Calculated properties

SevenNet-0 (machine-learned potential) predicts that Ti4SiC2Sb in P-6m2 has an elastic constant C44 of 67.31 GPa, a Poisson's ratio (Hill average) of 0.324, a longitudinal speed of sound in a polycrystal of 6.387 km/s, a transverse speed of sound in a polycrystal of 3.262 km/s and an elastic Debye temperature of 450.2 K. MACE-MPA-0 (machine-learned potential) gives BaMg6Al2 in P4/mmm an elastic constant C44 of 32.66 GPa and a Poisson's ratio (Hill average) of 0.297. MEAM (force field) predicts that Mn2Fe4Co in R3m has an elastic constant C44 of 40.30 GPa, a Poisson's ratio (Hill average) of 0.367, a longitudinal speed of sound in a polycrystal of 5.468 km/s, a transverse speed of sound in a polycrystal of 2.503 km/s and an elastic Debye temperature of 368.4 K. MACE-MPA-0 (machine-learned potential) predicts that SmNi₄Sn₂ in I4/mcm has an elastic constant C44 of 49.12 GPa, a Poisson's ratio (Hill average) of 0.382, a longitudinal speed of sound in a polycrystal of 4.189 km/s, a transverse speed of sound in a polycrystal of 1.829 km/s and an elastic Debye temperature of 240.6 K. PET-MAD-S 1.6 (machine-learned potential) predicts that HfPd$_{2}$P$_{2}$ in P-3m1, no. 164 has an elastic constant C44 of 75.72 GPa, a Poisson's ratio (Hill average) of 0.314, a longitudinal speed of sound in a polycrystal of 5.065 km/s, a transverse speed of sound in a polycrystal of 2.639 km/s and an elastic Debye temperature of 346.1 K. MACE-MPA-0 (machine-learned potential) gives TiNb$_{3}$ in P4/mmm, no. 123 an elastic constant C44 of 3.21 GPa and a Poisson's ratio (Hill average) of 0.468. PET-OMat-S (machine-learned potential) gives Hf$_{2}$Ni$_{2}$AlAs in I-42d, no. 122 an elastic constant C44 of 78.53 GPa, a highest zone-centre vibration of the computed cell of 326.6 cm⁻¹, a Poisson's ratio (Hill average) of 0.253, a longitudinal speed of sound in a polycrystal of 5.149 km/s, a transverse speed of sound in a polycrystal of 2.961 km/s and an elastic Debye temperature of 381.5 K. PET-OMAD-S+D3(BJ) (machine-learned potential) gives SiBiTe3 in R-3 an elastic constant C44 of 26.83 GPa and a Poisson's ratio (Hill average) of 0.282.